First-principles data

Crystal  System  Functional  Remark  Result
polar orthorhombic (Pca21) ZrO2 with Mo on 12.5% of the cation sites and compensating vacancies on 6.25% of the cation sites  stress-free, one quasi-random Zr26Mo4O64 cell, lowest unconstrained path found for polarization reversal in 32 formula units  r²SCAN+rVV10  not checked against measurements  energy barrier to polarisation reversal, ΔEb 14.9 meV per formula unit
polar orthorhombic Hf0.5Zr0.5O2 (space group 29) with a cation-site Ge fraction of 6.25%  uniform switching with polar-spacer interchange, (111) film, ε_biax = 0%, one quasirandom Hf15Zr15Ge2O64 cell  r2SCAN  not checked against measurements; another path to the same state is lower  energy barrier to polarisation reversal, ΔEb 31.2 meV per formula unit
polar orthorhombic (Pca21) Hf0.5Zr0.5O2 with Ce on 6.25% of the cation sites  (001) film at +1% biaxial strain, one quasi-random Hf15Zr15Ce2O64 cell, lowest unconstrained path found for polarization reversal in 32 formula units  r2SCAN  not checked against measurements  energy barrier to polarisation reversal, ΔEb 27.1 meV per formula unit
polar orthorhombic (Pca21) HfO2 with Sn on 12.5% of the cation sites  stress-free, one quasi-random Hf28Sn4O64 cell, uniform polarization reversal through the tetragonal structure  r2SCAN  not checked against measurements; the tetragonal structure is no minimum here, so the path may pass by others  energy barrier to polarisation reversal, ΔEb 75.1 meV per formula unit; energy difference between the reversed and initial states at fixed dopant positions 0.7 meV per formula unit; half of the polarisation reversal 2P_s along the c-axis 47.7 μC cm⁻²